DFT results

PtCu3 (Pm-3m) | r2SCAN (VASP) (remark: not checked against measurements) | areal ballistic conductance for transport normal to the (001) plane 0.822 ×10¹⁵ S/m² | areal ballistic conductance for transport normal to the (110) plane 0.884 ×10¹⁵ S/m² | areal ballistic conductance for transport normal to the (111) plane 0.876 ×10¹⁵ S/m² | direction-averaged specific Sharvin conductance 0.878 ×10¹⁵ S/m²
Sr2N (distrontium nitride) (R-3m), geometry optimized at the r²SCAN level | r²SCAN (remark: without dispersion, so weakly bound layers or chains may lie too far apart) | areal ballistic conductance for transport normal to the (0001) plane 0.0733 ×10¹⁵ S/m² | areal ballistic conductance for transport normal to the (10-10) plane 0.249 ×10¹⁵ S/m² | areal ballistic conductance for transport normal to the (11-20) plane 0.250 ×10¹⁵ S/m² | areal ballistic conductance for transport normal to the (10-11) plane 0.247 ×10¹⁵ S/m²
CsCl-type ruthenium monoaluminide, geometry optimized at the r²SCAN level | LAK | areal ballistic conductance for transport normal to the (001) plane 1.26 ×10¹⁵ S/m² | areal ballistic conductance for transport normal to the (110) plane 1.36 ×10¹⁵ S/m² | areal ballistic conductance for transport normal to the (111) plane 1.39 ×10¹⁵ S/m²
Li2Ni12P7 (P-6), geometry optimized at the r²SCAN level | r²SCAN | areal ballistic conductance for transport normal to the (0001) plane 0.545 ×10¹⁵ S/m² | areal ballistic conductance for transport normal to the (10-10) plane 0.335 ×10¹⁵ S/m² | areal ballistic conductance for transport normal to the (11-20) plane 0.335 ×10¹⁵ S/m² | areal ballistic conductance for transport normal to the (10-11) plane 0.509 ×10¹⁵ S/m²
CaZn2Al2 (I4/mmm), geometry optimized at the r²SCAN level | LAK | areal ballistic conductance for transport normal to the (001) plane 0.573 ×10¹⁵ S/m² | areal ballistic conductance for transport normal to the (100) plane 0.634 ×10¹⁵ S/m² | areal ballistic conductance for transport normal to the (110) plane 0.636 ×10¹⁵ S/m² | areal ballistic conductance for transport normal to the (101) plane 0.659 ×10¹⁵ S/m² | areal ballistic conductance for transport normal to the (111) plane 0.644 ×10¹⁵ S/m²
Hf2Ni2Sn (P4/mbm), r2SCAN structure | PBEsol | areal ballistic conductance for transport normal to the (001) plane 0.700 ×10¹⁵ S/m² | areal ballistic conductance for transport normal to the (100) plane 0.277 ×10¹⁵ S/m² | areal ballistic conductance for transport normal to the (110) plane 0.266 ×10¹⁵ S/m² | areal ballistic conductance for transport normal to the (101) plane 0.647 ×10¹⁵ S/m² | areal ballistic conductance for transport normal to the (111) plane 0.607 ×10¹⁵ S/m²
Li4RhH4 (I4/m), r2SCAN structure | PBEsol | areal ballistic conductance for transport normal to the (001) plane 0.421 ×10¹⁵ S/m² | areal ballistic conductance for transport normal to the (100) plane 0.341 ×10¹⁵ S/m² | areal ballistic conductance for transport normal to the (110) plane 0.331 ×10¹⁵ S/m² | areal ballistic conductance for transport normal to the (101) plane 0.422 ×10¹⁵ S/m² | areal ballistic conductance for transport normal to the (111) plane 0.411 ×10¹⁵ S/m²
TiS (P-6m2), r2SCAN structure | PBEsol | areal ballistic conductance for transport normal to the (0001) plane 0.0947 ×10¹⁵ S/m² | areal ballistic conductance for transport normal to the (10-10) plane 0.0828 ×10¹⁵ S/m² | areal ballistic conductance for transport normal to the (11-20) plane 0.0838 ×10¹⁵ S/m² | areal ballistic conductance for transport normal to the (10-11) plane 0.0955 ×10¹⁵ S/m²
TaNi2TeSe (Pnma), r2SCAN-relaxed structure, b < a < c | HSE06 (remark: without dispersion, so weakly bound layers or chains may lie too far apart) | areal ballistic conductance for transport normal to the (001) plane 0.0399 ×10¹⁵ S/m² | areal ballistic conductance for transport normal to the (100) plane 0.456 ×10¹⁵ S/m² | areal ballistic conductance for transport normal to the (010) plane 0.428 ×10¹⁵ S/m² | areal ballistic conductance for transport normal to the (110) plane 0.430 ×10¹⁵ S/m² | areal ballistic conductance for transport normal to the (101) plane 0.427 ×10¹⁵ S/m² | areal ballistic conductance for transport normal to the (011) plane 0.419 ×10¹⁵ S/m²
Lu2Ni3Si5 (Ibam), r2SCAN structure, axes c < a < b | LAK | areal ballistic conductance for transport normal to the (001) plane 0.364 ×10¹⁵ S/m² | areal ballistic conductance for transport normal to the (100) plane 0.261 ×10¹⁵ S/m² | areal ballistic conductance for transport normal to the (010) plane 0.330 ×10¹⁵ S/m² | areal ballistic conductance for transport normal to the (110) plane 0.295 ×10¹⁵ S/m² | areal ballistic conductance for transport normal to the (101) plane 0.338 ×10¹⁵ S/m² | areal ballistic conductance for transport normal to the (011) plane 0.362 ×10¹⁵ S/m²
Lu3Ir (Pnma), relaxed using the r2SCAN functional, c the shortest axis and b the longest | LAK | areal ballistic conductance for transport normal to the (111) plane 0.270 ×10¹⁵ S/m²
Ag2ScAl (Fm-3m) | RPBE (remark: not checked against measurements) | areal ballistic conductance for transport normal to the (001) plane 0.504 ×10¹⁵ S/m² | areal ballistic conductance for transport normal to the (110) plane 0.516 ×10¹⁵ S/m² | areal ballistic conductance for transport normal to the (111) plane 0.552 ×10¹⁵ S/m² | direction-averaged specific Sharvin conductance 0.526 ×10¹⁵ S/m²